Simulation summary

Crystal & Symmetry & Method & Remark & Result \\
\hline
orthorhombic Sc4AgS2 & Cmcm, orthorhombic & r²SCAN & - & bulk modulus 90 GPa \\
tetragonal Tl2ZnGeTe4 & I-42m, tetragonal & a search for surface states (r²SCAN) & may differ on a face or cut of like energy; a narrow gap among heavy atoms, without spin-orbit coupling & theoretical reach of empty surface states into the gap 0.00 eV; theoretical reach of filled surface states into the gap 0.00 eV; theoretical part of the gap that surface states fill 0.00 eV \\
tetragonal CaCe2PN5 & I4/mcm, tetragonal & r²SCAN & - & density 5.98 g/cm³; energy above competing phases 25 meV/atom; cohesive energy 5.56 eV/atom \\
trigonal NiS2O6F2 & P-3, trigonal & r²SCAN+U+rVV10 & - & density 3.08 g/cm³; energy above competing phases -45 meV/atom \\